Task: estimate the PBEsol on HSE06 bands+SOC result for InGaN2 (#166).
Answer: 300 K electron mobility averaged over x, y and z 589.7 cm²/(V s), basal-plane electron mobility at 300 K 586.7 cm²/(V s), 300 K electron mobility along the crystallographic c-axis 595.5 cm²/(V s), μp at 300 K (isotropic average) 77.13 cm²/(V s), hole mobility within the (001) plane at 300 K 59.67 cm²/(V s) and μh (∥ c, 300 K) 112.0 cm²/(V s)

Q: What does PBEsol on HSE06 bands+SOC give for wurtzite zinc(II) sulfide?
A: The 300 K electron mobility averaged over x, y and z is 457.2 cm²/(V s), the basal-plane electron mobility at 300 K is 450.3 cm²/(V s), the 300 K electron mobility along the crystallographic c-axis is 471.0 cm²/(V s), the mean electron mobility in the plane of strain at 300 K is 450.3 cm²/(V s), the electron mobility μe normal to the strain plane at 300 K is 471.0 cm²/(V s) and the μp at 300 K (isotropic average) is 40.95 cm²/(V s).
In the lab, ZnS (phase not stated) shows a hole mobility of 10 cm²/(V s) (single crystal, 300 K). In the lab, ZnS (sphalerite, F-43m) shows an electron mobility of 180 cm²/(V s) (298 K). In the lab, ZnS (wurtzite, P63mc) shows an electron mobility of 165 cm²/(V s) (along c, drift mobility). In the lab, ZnS (α, wurtzite, P63mc) shows an electron mobility of 165 cm²/(V s) (in the basal plane).

Q: What does PBEsol on HSE06 bands+SOC give for MgHgS2 (#115) (biaxial ε∥ = +2%, (001) plane) (remark: doubtful)?
A: The 300 K electron mobility averaged over x, y and z is 222.0 cm²/(V s), the mean electron mobility in the plane of strain at 300 K is 225.4 cm²/(V s) and the electron mobility μe normal to the strain plane at 300 K is 215.1 cm²/(V s).

Q: What does PBEsol on HSE06 bands+SOC give for zinc silicon nitride (ZnSiN2) (#156) (biaxial ε∥ = +2%, (0001) plane)?
A: The 300 K electron mobility averaged over x, y and z is 434.8 cm²/(V s), the mean electron mobility in the plane of strain at 300 K is 474.1 cm²/(V s), the electron mobility μe normal to the strain plane at 300 K is 356.1 cm²/(V s), the μp at 300 K (isotropic average) is 27.73 cm²/(V s), the ⟨μh⟩ in the strained plane (300 K) is 35.60 cm²/(V s) and the μp normal to the strained plane at 300 K is 11.98 cm²/(V s).

Q: What does PBEsol on HSE06 bands+SOC give for zinc blende aluminum monophosphide (biaxial ε∥ = -1.5%, (001) plane)?
A: The 300 K electron mobility averaged over x, y and z is 608.4 cm²/(V s), the mean electron mobility in the plane of strain at 300 K is 530.4 cm²/(V s), the electron mobility μe normal to the strain plane at 300 K is 764.2 cm²/(V s), the μp at 300 K (isotropic average) is 152.0 cm²/(V s), the ⟨μh⟩ in the strained plane (300 K) is 159.4 cm²/(V s) and the μp normal to the strained plane at 300 K is 137.1 cm²/(V s).
Experimentally, unstrained AlP (zincblende, F-43m) has an electron mobility of 80 cm²/(V s) (300 K, high purity).

Q: What does PBEsol on HSE06 bands+SOC give for c-boron nitride?
A: The 300 K electron mobility averaged over x, y and z is 1143 cm²/(V s), the mean electron mobility in the plane of strain at 300 K is 1143 cm²/(V s), the electron mobility μe normal to the strain plane at 300 K is 1143 cm²/(V s), the μp at 300 K (isotropic average) is 343.6 cm²/(V s), the ⟨μh⟩ in the strained plane (300 K) is 343.6 cm²/(V s) and the μp normal to the strained plane at 300 K is 343.6 cm²/(V s).
Measurements on it find an electron mobility of 200 cm²/(V s) (cubic, 300 K) and a hole mobility of 500 cm²/(V s) (cubic, 5e+18 carriers per cm³, Hall mobility, p-type).

Q: What does PBEsol on HSE06 bands+SOC give for 2H-SnS2 (P-3m1)?
A: The 300 K electron mobility averaged over x, y and z is 75.86 cm²/(V s), the basal-plane electron mobility at 300 K is 80.64 cm²/(V s), the 300 K electron mobility along the crystallographic c-axis is 66.29 cm²/(V s), the mean electron mobility in the plane of strain at 300 K is 80.64 cm²/(V s), the electron mobility μe normal to the strain plane at 300 K is 66.29 cm²/(V s) and the μp at 300 K (isotropic average) is 15.83 cm²/(V s).
Experiment gives it an electron mobility of 50 cm²/(V s) (single crystal), an electron mobility of 46 cm²/(V s) (single crystal, 298 K, n-type, vapor transport, annealed 500 C in <1 atm sulfur) and an electron mobility of 18 cm²/(V s) (Hall mobility, n-type).

Task: estimate the PBEsol on HSE06 bands+SOC result for InAlN2 (#156).
Answer: 300 K electron mobility averaged over x, y and z 904.9 cm²/(V s), basal-plane electron mobility at 300 K 867.0 cm²/(V s), 300 K electron mobility along the crystallographic c-axis 980.8 cm²/(V s), μp at 300 K (isotropic average) 34.67 cm²/(V s), hole mobility within the (001) plane at 300 K 44.32 cm²/(V s) and μh (∥ c, 300 K) 15.38 cm²/(V s)

Task: estimate the PBEsol on HSE06 bands+SOC result for antifluorite dimagnesium silicide (-1.5% axial strain in the [110] direction).
Answer: 300 K electron mobility averaged over x, y and z 528.2 cm²/(V s), electron mobility parallel to the applied stress at 300 K 439.3 cm²/(V s), average electron mobility perpendicular to the stress at 300 K 572.7 cm²/(V s), μp at 300 K (isotropic average) 242.0 cm²/(V s) and hole mobility parallel to the applied stress at 300 K 485.7 cm²/(V s)
As measured, unstrained Mg2Si (Fm-3m) has an electron mobility of 400 cm²/(V s) (298 K). As measured, unstrained Mg2Si (antifluorite, Fm-3m) has a hole mobility of 70 cm²/(V s) (298 K).

Q: What does PBEsol on HSE06 bands+SOC give for wurtzite aluminium nitride?
A: The 300 K electron mobility averaged over x, y and z is 800.3 cm²/(V s), the basal-plane electron mobility at 300 K is 925.4 cm²/(V s), the 300 K electron mobility along the crystallographic c-axis is 550.1 cm²/(V s), the electron mobility parallel to the applied stress at 300 K is 925.4 cm²/(V s), the average electron mobility perpendicular to the stress at 300 K is 737.8 cm²/(V s) and the μp at 300 K (isotropic average) is 68.79 cm²/(V s).
Experiment gives it an electron mobility of 426 cm²/(V s) and a hole mobility of 14 cm²/(V s) (298 K).

Task: estimate the PBEsol on HSE06 bands+SOC result for zinc blende gallium monoarsenide.
Answer: 300 K electron mobility averaged over x, y and z 9117 cm²/(V s), mean electron mobility in the plane of strain at 300 K 9117 cm²/(V s), electron mobility μe normal to the strain plane at 300 K 9117 cm²/(V s), μp at 300 K (isotropic average) 404.6 cm²/(V s), ⟨μh⟩ in the strained plane (300 K) 404.6 cm²/(V s) and μp normal to the strained plane at 300 K 404.6 cm²/(V s)
Measurements on it find an electron mobility of 8500 cm²/(V s) (cubic, 300 K) and a hole mobility of 400 cm²/(V s) (zincblende, 300 K, pure).

Q: What does PBEsol on HSE06 bands+SOC give for Cd2STe (#115)?
A: The 300 K electron mobility averaged over x, y and z is 674.6 cm²/(V s), the basal-plane electron mobility at 300 K is 675.0 cm²/(V s), the 300 K electron mobility along the crystallographic c-axis is 673.6 cm²/(V s), the μp at 300 K (isotropic average) is 114.4 cm²/(V s), the hole mobility within the (001) plane at 300 K is 142.1 cm²/(V s) and the μh (∥ c, 300 K) is 59.08 cm²/(V s).